DFT (r2SCAN) predicts that tetragonal BaZn11 in I41/amd has a real part of the dielectric function at 633 nm of -22 and an imaginary part of the dielectric function at 633 nm of 44.
DFT (r2SCAN) gives CaCu2GaSi in Imm2 a real part of the dielectric function at 633 nm of 1.8 and an imaginary part of the dielectric function at 633 nm of 14.
DFT (r2SCAN) gives orthorhombic Sc2MgAl5 in Amm2 a real part of the dielectric function at 633 nm of -0.39 and an imaginary part of the dielectric function at 633 nm of 29.
DFT (r2SCAN) gives orthorhombic Pd5PtAg6 in Immm a real part of the dielectric function at 633 nm of -7.3 and an imaginary part of the dielectric function at 633 nm of 14.
DFT (r2SCAN) gives monoclinic Y3Ag2Zn2 in C2/m a real part of the dielectric function at 633 nm of -2.3 and an imaginary part of the dielectric function at 633 nm of 15.
DFT (r2SCAN) predicts that hexagonal HfNiCuAl in P63mc has a real part of the dielectric function at 633 nm of 12 and an imaginary part of the dielectric function at 633 nm of 15.
DFT (r2SCAN) gives orthorhombic SrIn4Ga in Cmcm a real part of the dielectric function at 633 nm of -19 and an imaginary part of the dielectric function at 633 nm of 25.
DFT (r2SCAN) predicts that Ag4SeF2 in Fdd2 has a real part of the dielectric function at 633 nm of 5.9 and an imaginary part of the dielectric function at 633 nm of 5.7.
DFT (r2SCAN) predicts that orthorhombic BiRh3O6 in Cmmm has a real part of the dielectric function at 633 nm of 7.1 and an imaginary part of the dielectric function at 633 nm of 6.0.
DFT (r2SCAN) gives Ca2YPt in P4mm a real part of the dielectric function at 633 nm of -10 and an imaginary part of the dielectric function at 633 nm of 9.7.
DFT (r2SCAN) gives rhombohedral Ca4ZrNb3N8 in R-3m a real part of the dielectric function at 633 nm of 5.0 and an imaginary part of the dielectric function at 633 nm of 1.0.
DFT (r2SCAN) predicts that Y2Rh2Ag in P4/mbm has a real part of the dielectric function at 633 nm of 0.08 and an imaginary part of the dielectric function at 633 nm of 26.
DFT (r2SCAN) predicts that tetragonal YAgGa3 in I4mm has a real part of the dielectric function at 633 nm of -2.3 and an imaginary part of the dielectric function at 633 nm of 37.
DFT (r2SCAN) predicts that tetragonal CaPdPtSi2 in I-4m2 has a real part of the dielectric function at 633 nm of -8.5 and an imaginary part of the dielectric function at 633 nm of 12.
DFT (r2SCAN) gives orthorhombic LaRhZn2 in Cmcm a real part of the dielectric function at 633 nm of 0.70 and an imaginary part of the dielectric function at 633 nm of 18.
DFT (r2SCAN) predicts that tetragonal Hf2Pd3Au in P4mm has a real part of the dielectric function at 633 nm of 7.1 and an imaginary part of the dielectric function at 633 nm of 7.2.